Calculations on a cadmium-on-indium substitution (site 2 of 3) in orthorhombic MgZr2In5 intermetallic [Pbam] (1 in 20) with r²SCAN yield an electronic density of states near the Fermi level (within about 0.4 eV) of 0.354 states/eV per atom. Calculations on a neutral missing zirconium atom in tetragonal yttrium zirconium indium oxide (Y2ZrInO) [P4/mmm] (30-atom cell) with GGA-PBEsol yield an electronic density of states near the Fermi level (within about 0.4 eV) of 0.660 states/eV per atom.